{"formula": "Hf3Zr3CN5", "sg": "Cm", "case": "+3% uniaxial strain along [100]", "xc": "PET-MAD-S 1.6 (machine-learned potential)", "volume [Å³ per atom]": 12.1}
{"formula": "LuLaTe6", "case": "sheet, -1.5% biaxial strain in its plane", "xc": "vdW-DF-C09", "density of states within about 0.2 eV of the Fermi level [states/eV per atom]": 0.231}
{"formula": "AgTaO3", "sg": "Pm-3m", "case": "on the lattice of KTaO3", "xc": "DFT-r2SCAN", "hole mass (harmonic mean over directions) [m_e]": 1.642}
{"formula": "Sr2H2ClBr", "sg": "P4mm", "xc": "DFT-PBEsol", "theoretical smallest direct gap [eV]": 3.674}